* monoclinic Ag2Au2Al (C2/m): HSE06 hybrid DFT (remark: doubtful: the cell and its end members may not have kept one structure) enthalpy of mixing ΔH_mix from the I4/m end members Au4Al and Ag4Al -45.36 meV/atom
* monoclinic AgAu3Al (Cm): PET-OMAD-S (machine-learned potential) (remark: doubtful: the cell and its end members may not have kept one structure) enthalpy of mixing ΔH_mix from the I4/m end members Au4Al and Ag4Al -26.68 meV/atom